Simulation summary

a 5-layer stack of MoS2 in AbA CaC BcB CbC BaB stacking, sites lettered from the bottom, anions in capitals | r²SCAN+rVV10 (remark: not checked against measurements) | conduction band minimum relative to the vacuum above (at K): -4.442 eV | share of the conduction band minimum on layer 1 from the bottom: 0.00 % | share of the conduction band minimum on layer 2 from the bottom: 0.00 % | share of the conduction band minimum on layer 3 from the bottom: 50 % | share of the conduction band minimum on layer 4 from the bottom: 50 % | share of the conduction band minimum on layer 5 from the bottom: 0.00 %
5 ML film of WS₂ with layer sequence (AbA)(BcB)(CaC)(AbA)(BcB), stacking listed bottom to top, anions in uppercase | HSE06 on r²SCAN+rVV10 geometries (remark: not checked against measurements) | conduction band minimum relative to the vacuum above (at K): -3.993 eV | share of the conduction band minimum on layer 1 from the bottom: 100 % | share of the conduction band minimum on layer 2 from the bottom: 0.00 % | share of the conduction band minimum on layer 3 from the bottom: 0.00 % | share of the conduction band minimum on layer 4 from the bottom: 0.00 % | share of the conduction band minimum on layer 5 from the bottom: 0.00 %
a 5-layer stack of WSe2 in AbA BcB CaC AbA CaC stacking, sites lettered from the bottom, anions in capitals | rev-vdW-DF2 with spin-orbit coupling (remark: not checked against measurements) | conduction band minimum relative to the vacuum above (at 0.56 of the way from Γ to K): -4.143 eV | share of the conduction band minimum on layer 1 from the bottom: 27 % | share of the conduction band minimum on layer 2 from the bottom: 38 % | share of the conduction band minimum on layer 3 from the bottom: 23 % | share of the conduction band minimum on layer 4 from the bottom: 8 % | share of the conduction band minimum on layer 5 from the bottom: 3 %
5-layer stack of BN in Ab Ba Ac Ca Ac stacking, stacking listed bottom to top, anions in uppercase | r²SCAN+rVV10 (remark: not checked against measurements) | conduction band minimum relative to the vacuum above (at M): -1.234 eV | share of the conduction band minimum on layer 1 from the bottom: 2 % | share of the conduction band minimum on layer 2 from the bottom: 15 % | share of the conduction band minimum on layer 3 from the bottom: 34 % | share of the conduction band minimum on layer 4 from the bottom: 39 % | share of the conduction band minimum on layer 5 from the bottom: 11 %